Simulation summary

With DFT-r2SCAN, we obtain for Sc₄SeS₄ (#20) an elastic shear modulus of 52 GPa and a Young's modulus of 128 GPa.

With DFT-PBEsol, we obtain for the hafnium zirconium lead boride Hf₂ZrPbB₅ (#187) an elastic shear modulus of 108 GPa and a Young's modulus of 257 GPa.

With r²SCAN+rVV10, we obtain for the zirconium nickel arsenide Zr₃Ni₃As₄ (#220) an elastic shear modulus of 79 GPa and a Young's modulus of 202 GPa.

With r²SCAN+D4, we obtain for Ta₂WSeS₅ (#8) an elastic shear modulus of 33 GPa and a Young's modulus of 82 GPa.

With DFT-r2SCAN, we obtain for SmRh2Ge2 (P4/nmm) an elastic shear modulus of 47 GPa and a Young's modulus of 129 GPa.

Calculations on the cerium samarium nitride CeSmN₂ (#166) with DFT-r2SCAN yield an elastic shear modulus of 94 GPa and a Young's modulus of 231 GPa.

Calculations on Dy₂Ir₃Ga₉ intermetallic (#63) with DFT-r2SCAN yield an elastic shear modulus of 78 GPa and a Young's modulus of 199 GPa.

Calculations on the hafnium vanadium oxide Hf₄V₂O₁₃ (#15) with DFT-r2SCAN yield an elastic shear modulus of 74 GPa and a Young's modulus of 195 GPa.